compound  space group  case  method  PBE band gap [eV]
CeNiAl  P-62m, no. 189  compare: mixture  PBE  0.00